DFT results

formula	symmetry	system	theory	remark	defect formation energy [eV]
CaAu<sub>10</sub>Cu<sub>2</sub>	P-1	neutral Cu on the Au site (10-fold site), 26-atom supercell, elemental reference states	PET-MAD-S 1.6 (machine-learned potential)	-	-0.09
In<sub>2</sub>Al<sub>2</sub>PSb<sub>3</sub>	Pm	neutral missing Sb atom (site 1 of 3), 32-atom supercell, elemental reference states	r2SCAN+D3(BJ)	doubtful	1.58
Nb<sub>2</sub>CrMn	P4/mmm	neutral missing Cr atom, 32-atom supercell, elemental reference states	r2SCAN+rVV10	-	1.56
CaIrPtSi<sub>2</sub>	P4/nmm	neutral Si self-interstitial, 30-atom supercell, elemental reference states	DFT (PBEsol)	doubtful	2.57